DFT results

A neutral Cu interstitial (Cu_i) in La3SO3 (R-3) (28-atom cell, from the pure elements) was studied in r2SCAN, where its formation energy E_f equals 0.8 eV. Within r2SCAN+D3(BJ)-ATM+SOC, a (111) slab of Ca2Rh (Fm-3m) (7.9 Å film) is found to have a workfunction of 2.5 eV. Within r2SCAN, Pd6BC (P312) is found to have a polycrystalline transverse sound velocity of 2.267 km/s and an elastic-constant Debye temperature T_D of 321.8 K. Within rev-vdW-DF2, a (100) slab of Y2Ni2Cu3 (C2/m) (13.2 Å film) is found to have a DOS within ~0.2 eV of E_F of 0.555 states/eV per atom. A neutral Zn vacancy (VZn) (10-fold site) in Sc2PdZn5 (P21/m) (32-atom cell) was studied in PBEsol, where its mean outward NN displacement Δr around the defect equals -0.198 Å and its maximum host-atom displacement Δr_max equals 1.399 Å. A (110) slab of RuPt (P4/nmm) (7.6 Å film) was studied in WC, where its DOS within ~0.2 eV of E_F equals 1.191 states/eV per atom. Within PBEsol, CaPt2GaSi (P4/nmm) is found to have a formation energy per atom of -1.0 eV atom⁻¹. Ga2AlN2As (Pm) was studied in r2SCAN, where its unit-cell parameter a equals 5.962 Å, its lattice constant b equals 3.437 Å and its c lattice constant equals 8.431 Å.